- CrPd₆Ta (P4/mmm, no. 123): DFT (r2SCAN) ρλ product along the least favorable axis 76.1 ×10⁻¹⁶ Ω m²
- Cs₃I₄Re₃S₄ (Fm3̄m, no. 225): r2SCAN shifted to the HSE06 gap + SOC absorption threshold for vertical transitions at α = 10 μm⁻¹ 3.42 eV, optical absorption coefficient for vertical transitions at a wavelength of 589 nm 0.00 per μm, ideal solar cell efficiency for a 0.5 μm thick absorber with direct absorption only 3.8 %
- H₆O₆P₃Yb (C2/m, no. 12): r2SCAN+rVV10 splitting between the top valence band and the next same-spin band 0.01 eV, separation of the valence-band edges of the two spin channels 0.34 eV
- FeLaZn₁₁ (C2/m, no. 12): DFT (r2SCAN) cell volume per atom 15.6 Å^3/atom
- InIr₆La₁₂ (Im3̄, no. 204): DFT (r2SCAN) number of 5s electrons per indium atom in filled states 1.3, DOS-weighted average of E − E_F over occupied In 5s states -5.01 eV, number of 5p electrons per indium atom in filled states 2.4, DOS-weighted average of E − E_F over occupied In 5p states -0.92 eV
- CoPtSc₂ (Fm3̄m, no. 225): r2SCAN + SOC μ₀M_spin 0.18 T
- Br₄In₂NaTl (P2/m, no. 10): r2SCAN+rVV10 calculated bandgap 1.49 eV
- NiIrB (F-43m): DFT (r2SCAN) intraband plasma frequency 7.84 eV, √⟨v_F²⟩ 6.57 ×10⁵ m/s, figure of merit ρ_0λ 5.69 ×10⁻¹⁶ Ω m²
- Ba₃K₄O₈Pa (C2/m, no. 12): DFT (r2SCAN) magnetisation μ_0M 0.037 T
- Sm4Mg7Ge6 (C2/m): DFT (r2SCAN) elastic stiffness constant C46 -4.6 GPa
- SrLaPt2Ga2 (P-3m1): DFT (r2SCAN) V_zz at the Sr nucleus -5.43 ×10²¹ V/m², strontium electric field gradient (EFG) asymmetry parameter 0.00, absolute value of eQV_zz/h at the strontium nucleus 40.0 MHz, highest zero-field quadrupole resonance frequency of the Sr nuclei 6.67 MHz, V_zz at the La nucleus -8.48 ×10²¹ V/m², lanthanum electric field gradient (EFG) asymmetry parameter 0.00
- Y3PbC (Pm-3m): DFT (r2SCAN) density of states at the Fermi energy 0.45 per eV per atom
- SSe₂SiTl₂ (C2/m, no. 12): r2SCAN+rVV10 effective mass of holes in the b direction 0.31 m_e, hole band mass in a direction inclined at 5° to [001] 1.2 m_e, hole effective mass at 5° from the normal to the bc plane 2.6 m_e
- InRbS₂ (C2/c, no. 15): r2SCAN + SOC VB spin splitting 0.00 meV, valence-band spin-splitting coefficient α 0.00 eV Å, spin-splitting energy ΔE (CB) 0.00 meV, conduction band spin splitting parameter α_c 0.00 eV Å
- Co₄Zn₈Zr (I4/mmm, no. 139): DFT (r2SCAN) V_zz at the Zr nucleus 8.19 ×10²¹ V/m², zirconium electric field gradient (EFG) asymmetry parameter 0.00, absolute value of eQV_zz/h at the zirconium nucleus 34.9 MHz, highest zero-field quadrupole resonance frequency of the Zr nuclei 10.5 MHz, V_zz at the Co nucleus 1.89 ×10²¹ V/m², cobalt electric field gradient (EFG) asymmetry parameter 0.43
- C₃H₆O₂ (Pnma, no. 62): r2SCAN+rVV10 shifted to the HSE06 gap RI (long-wavelength limit) 1.56, high-frequency dielectric constant 2.44, refractive index n (λ = 589 nm) 1.57, long-wavelength refractive-index anisotropy 0.147, birefringence at a wavelength of 589 nm 0.155, Abbe number V_d 62
- RuV₂ (I4/mmm, no. 139): DFT (r2SCAN) density of states at the Fermi energy 0.67 per eV per atom
- YCo2SnC (Cmcm), 119Sn Mössbauer spectrum: DFT (r2SCAN) Sn Mössbauer shift δ (w.r.t. CaSnO₃ or SnO₂) 1.60 mm/s, Mössbauer quadrupole splitting of tin -0.67 mm/s, V_zz at the Sn nucleus 8.00 ×10²¹ V/m², tin electric field gradient (EFG) asymmetry parameter 0.20
- SrNi4C2 (Cmmm): DFT (r2SCAN) bare Drude plasma energy 3.26 eV, minimum Drude plasma frequency over polarization directions 2.17 eV, lowest bulk plasmon energy 14.33 eV, solar absorptance α_s (opaque) 46 %, VLT (10 nm film) 31 %, hyperbolic spectral bandwidth Δ(ħω) 0.00 eV
- AgCoO3 (P-1): r2SCAN+U shifted to the HSE06 gap calculated onset energy in excess of the band gap E_g 0.00 eV, absorption threshold for vertical transitions at α = 10 μm⁻¹ 1.37 eV, optical absorption coefficient for vertical transitions at a wavelength of 589 nm 56 per μm, ideal solar cell efficiency for a 0.5 μm thick absorber with direct absorption only 32.5 %
- Au₄GaZn₂ (Cmcm, no. 63): DFT (r2SCAN) average QTAIM atomic volume of Au 20.4 Å³, average QTAIM atomic volume of Zn 11.2 Å³, average QTAIM atomic volume of Ga 13.6 Å³
- TiAgZnIn (P4mm): DFT (r2SCAN) Ag–Zn nearest-neighbor distance 2.73 Å, Ti–Zn nearest-neighbor distance 2.75 Å, smallest indium–indium separation d_min 2.99 Å
- Ru₃Si (P4/mmm, no. 123): DFT (r2SCAN) Fermi-level DOS projected onto Ru 4d orbitals (per eV per Ru atom) 0.73, Fermi-level DOS projected onto Si 3p orbitals (per eV per Si atom) 0.090
- AgAuSb₄ (P2/m, no. 10): r2SCAN+rVV10 intraband plasma frequency 7.44 eV, √⟨v_F²⟩ 11.8 ×10⁵ m/s, figure of merit ρ_0λ 11.0 ×10⁻¹⁶ Ω m², lowest plasma frequency ω_p 7.11 eV, maximum Drude plasma frequency 7.66 eV, resistivity–mean free path product along the best axis 10.3 ×10⁻¹⁶ Ω m²
- ZrNiPtZn (I-4m2): DFT (r2SCAN) net magnetic moment μ 0.00 μB/atom
- GaHf₂Zn₂ (Cmmm, no. 65): DFT (r2SCAN) color coordinate L* 76, CIELAB a* 2, CIELAB b* 2, CIELAB chroma C* 3
- α-Bi₂O₅Se (Aem2, no. 39): r2SCAN+rVV10 electron effective mass 0.83 m_e
- TiVZn₂ (P4/mmm, no. 123): DFT (r2SCAN) net magnetic moment μ 0.00 μB/atom
- CeO₄Rb₂Sr (P2/m, no. 10): DFT (r2SCAN) ⟨q_Bader⟩(Rb) 0.81 e, ⟨q_Bader⟩(Sr) 1.56 e, ⟨q_Bader⟩(Ce) 2.26 e, ⟨q_Bader⟩(O) -1.36 e
- Ge₂IrLa₂ (C2/m, no. 12): DFT (r2SCAN) density of states at the Fermi level with spin-orbit coupling 0.65 per eV per atom
- Ag5ZnGa4 (C2/m): DFT (r2SCAN) Fermi-level DOS projected onto Ag 4d orbitals (per eV per Ag atom) 0.053, Fermi-level DOS projected onto Zn 3d orbitals (per eV per Zn atom) 0.012, Fermi-level DOS projected onto Ga 4s orbitals (per eV per Ga atom) 0.094, Fermi-level DOS projected onto Ga 4p orbitals (per eV per Ga atom) 0.39
- Ba₃Br₇Tl (Cmcm, no. 63): r2SCAN+rVV10 Ba–Br nearest-neighbor distance 3.16 Å, Tl–Br nearest-neighbor distance 3.17 Å